Simulation summary

Formula	Case	Functional	Remark	Harmonic vibrational wavenumber ν̃ [cm^-1]
a-SiO2 (4.1 OH/nm²)	band of the scissor of CH2 bonded to C and Si (one mode per cell) at the reacting site before the step O-H* + O-Si(nPr)Cl2* → (O)2Si(nPr)Cl* + HCl (earlier: Si(nPr)Cl3 binds at O-H and loses Cl as HCl), 1.5 nm² surface cell	PBEsol	such values missed their lab check in r2SCAN+rVV10; one small patch, and a learned potential made the glass	1358